Calculated properties

We ran r2SCAN on LaAu$_2$Ag$_2$(100) (I4/mmm, no. 139) (4.0 Å film) and found that its avg. NN distance r$_{NN}$ is 2.814 Å, its film thickness (nucleus to nucleus) is 2.559 Å and its separation of the closest pair of atoms is 2.729 Å.

We ran PET-OMat-S (machine-learned potential) on a tin-on-silver substitution in L12 Pt$_3$Ag (1 in 8) and found that its substitutional energy is -1.51 eV.